DFT results

cubic HfO2 (111) slab model (space group P-43m, 5 cation layers, no substrate), with 2 × (O replaced by 2 F) on each face per 44 Å² cell by r²SCAN+rVV10 (remark: not checked against measurements; the film left that phase as it relaxed, and what it became depends on the search) -> average bond distance in metal layer 1 counting inward from the surface (mean of top and bottom) 2.062 Å, average bond distance in metal layer 2 counting inward from the surface (mean of top and bottom) 2.102 Å, average bond distance in metal layer 3 counting inward from the surface (mean of top and bottom) 2.104 Å
substrate-free Hf0.5Zr0.5O2 film 6 cation layers thick, cut parallel to the (100) plane of the monoclinic P21/c crystal, Hf and Zr in alternate planes, in-plane lattice relaxed, with areas as cut, bare by r²SCAN+rVV10 (remark: not checked against measurements) -> average bond distance in metal layer 1 counting inward from the surface (mean of top and bottom) 2.078 Å, average bond distance in metal layer 2 counting inward from the surface (mean of top and bottom) 2.129 Å, average bond distance in metal layer 3 counting inward from the surface (mean of top and bottom) 2.134 Å